Within r2SCAN+rVV10, Ni3 O6 Pt1 in R3, No. 146 (+1% biaxial strain parallel to (0001)) is found to have a highest spin magnetic moment among all atomic sites of 1.605 μB, an E_strained − E_unstrained of 2.126 meV atom⁻¹ and an average in-plane stress (tensile positive) of 3.528 GPa.